[r2SCAN] Y2FePt3Si4 (C222), La substituting for Y, 1 in 6: substitution energy E_sub = 0.22 eV
[PBEsol] CoIr7 (#225), Co-site Cu (Cu_Co), 1 in 4: substitution energy E_sub = 0.26 eV
[SevenNet-l3i5 (machine-learned potential)] thortveitite-type Ge2O7Sc2 (#12), Ge-site Ru (Ru_Ge), 1 in 6: substitution energy E_sub = 3.93 eV
[LDA] HgTe (#216), Hg-site Fe (Fe_Hg), 1 in 16 (remark: doubtful: it includes the strain energy of another functional's geometry): substitution energy E_sub = 1.45 eV
[PET-OMat-S (machine-learned potential)] Co2PtTe4 (I41/amd), P substituting for Te, 1 in 16: substitution energy E_sub = 0.26 eV
[PBEsol] Ta3AlC2 (P63/mmc), V substituting for Ta (3-fold site), 1 in 24: substitution energy E_sub = 0.25 eV
[PBEsol] Pb6Se7Sn2Te (#6), Se-site S (S_Se) (site 4 of 7), 1 in 14: substitution energy E_sub = 0.04 eV
[PBEsol] GdNiO3 (#167), Gd-site Ti (Ti_Gd), 1 in 8: substitution energy E_sub = 1.49 eV